[PET-MAD-S 1.6 (machine-learned potential)] Ta5Au intermetallic (Cmmm, #65): bulk modulus = 170 GPa